Calculated properties

DFT-r2SCAN gives the (1 0 1) surface plane of Pd2AgCu3 (P4/mmm) (film thickness 5.7 Å) a ⟨d_NN⟩ of 2.560 Å, a slab thickness d between the centres of the outermost atoms of 4.341 Å and a min. internuclear distance of 2.488 Å.
DFT-PBEsol gives the (1 1 0) surface plane of Ti2Pd2GaBi (I-42d) (film thickness 4.3 Å) a CBM depth below vacuum of 4.17 eV.
DFT-HSE06 gives a neutral vacancy on the Sc sublattice in Sc2AsTe (P6_3/mmc) (32-atom simulation cell, with respect to the elemental phases) (remark: doubtful: it includes the strain energy of another functional's geometry) a defect formation enthalpy ΔH_f of 2.37 eV.
DFT-PBEsol gives a (010) thin film of Ag2PdF4 (slab thickness of about 9 Å, indexed in the ordered cell, F atoms nearest the surface replaced with Cl) an E_vac − E_VBM of 5.81 eV.
DFT-r2SCAN gives a neutral B-on-Ni antisite defect in NiB (C2/c) (supercell size: 32 atoms) a density of states within about 0.4 eV of the Fermi energy of 0.338 states/eV per atom.
SevenNet-0 (machine-learned potential) gives the (1 1 0) surface plane of SrSc4Zn5 (P4/mmm) (film thickness 4.8 Å) a surface energy of 0.88 J/m^2.
DFT-r2SCAN predicts that Ba2Cu2O3 (C2/m) (remark: doubtful) has a hole effective mass (harmonic mean over directions) of 3.946 mₑ.
DFT-HSE06 gives Hf3TiP4 (P3m1) (remark: doubtful: it includes the strain energy of another functional's geometry) a formation energy of -1.40 eV atom⁻¹.
r²SCAN+rVV10 gives a two-dimensional structure of Mn2SnS6 (C2/m) (2L) a CBM depth below vacuum of 5.59 eV.
AM05 gives V3AlN (Cmcm) a density of states within about 0.4 eV of the Fermi energy of 0.818 states/eV per atom.
DFT-HSE06 predicts that HfMnInS3 (Cmcm) (remark: not the ground state) has a density of states within about 0.4 eV of the Fermi energy of 0.227 states/eV per atom, a spin polarisation near the Fermi level of -86.69 % and a maximum local spin moment of 4.144 Bohr magnetons.
MACE-MPA-0 (machine-learned potential) gives Ru substituting for Co in CoAg (R-3m) (1 in 16) a substitutional energy of 0.26 eV.
DFT-HSE06 gives the (0 1 0) surface plane of SrRh2B2 (Fddd) (film thickness 4.7 Å) a theoretical E_g of 0.00 eV.
DFT-PBEsol gives Lu5ScZn5Si (Cmm2) an atomic volume of 19.6 A^3/atom.
r²SCAN+D4 predicts that a neutral vacancy on the Ag sublattice (next to 6 Ag and 6 Al) in Ag4Al3 (Immm) (35-atom simulation cell, Ag-rich chemical potentials) (remark: doubtful: it includes the strain energy of another functional's geometry) has a defect formation enthalpy ΔH_f of 0.92 eV.
DFT-PBEsol gives CuMn2S4 (Fd-3m) a formation energy of -0.64 eV atom⁻¹.
TPSS predicts that a sheet of In2S3 (Cm) (2 layers) (remark: doubtful) has an E_vac − E_VBM of 6.43 eV.
r²SCAN+SOC predicts that PtCu4 (I4/m) has a density of states within about 0.2 eV of the Fermi energy of 0.329 states/eV per atom.
PBEsol+DMFT gives Ni6In2C (P4/mmm) a largest long-lived d-shell local moment in the paramagnetic state of 0.158 Bohr magnetons and an instantaneous d-shell moment (maximum over sites) of 1.024 Bohr magnetons.
DFT-HSE06 predicts that Hf2PtPb (P4/mmm) has an atomic volume of 20.0 A^3/atom.
r²SCAN+D3(BJ)-ATM gives the (0 1 0) surface plane of BeZn2S3 (Imm2) (film thickness 21.9 Å) a surface energy of 0.73 J/m^2.
HISS gives TaPd6Al (P4/mmm) a density of states within about 0.4 eV of the Fermi energy of 0.148 states/eV per atom.
SCAN+rVV10 gives Mo2Pd3 (I4/mmm) a theoretical E_g of 0.00 eV.
HSE06+D3(BJ) predicts that Sr replacing Mg in MgVI4 (R-3m) (1 in every 4 substituted) has a theoretical largest energy gap near the Fermi level of 3.695 eV, a theoretical E_LUMO − E_HOMO of 3.695 eV, a total spin moment m_s of the cell of 12 Bohr magnetons and a maximum local spin moment of 2.851 Bohr magnetons.
DFT-PBEsol predicts that a neutral vacancy on the In sublattice in NbMn4In (F-43m) (24-atom simulation cell, with respect to the elemental phases) has a defect formation enthalpy ΔH_f of 3.04 eV.
DFT-PBEsol predicts that the (1 1 0) surface plane of TiPt2Cu (P4/mmm) (film thickness 11.4 Å) has a work function of 4.85 eV.
DFT-r2SCAN gives In replacing Hg (site 1 of 3) in CdHg6SeTe6 (Imm2) (1 in every 12 substituted) a substitutional energy of -0.12 eV.
DFT-HSE06 predicts that a neutral Al self-interstitial in Y2NiAl8 (P4/mmm) (supercell size: 33 atoms) has a density of states within about 0.4 eV of the Fermi energy of 0.310 states/eV per atom.
DFT-r2SCAN gives InAlNSb (P3m1) a formation energy of -0.11 eV atom⁻¹.
HISS predicts that a neutral Cl-on-Os antisite defect in OsTlCl6 (R-3m) (supercell size: 32 atoms) has a theoretical largest energy gap near the Fermi level of 2.389 eV, a theoretical E_LUMO − E_HOMO of 2.389 eV, a total spin moment m_s of the cell of 3 Bohr magnetons and a maximum local spin moment of 2.050 Bohr magnetons.
DFT-HSE06 gives S replacing O in K2NbRuO6 (Fm-3m) (1 in every 24 substituted) (remark: doubtful: the cells may differ in a second way, such as a distortion that only some of them made, so their differences needn't come from the stated change) a density of states within about 0.4 eV of the Fermi energy of 0.229 states/eV per atom.
r²SCAN+SOC predicts that a neutral Sb-on-Ga antisite defect (site 6 of 6) in Ga3AlN2Sb2 (P1) (32-atom simulation cell, with respect to the elemental phases) (remark: doubtful: it includes the strain energy of another functional's geometry) has a defect formation enthalpy ΔH_f of 2.07 eV.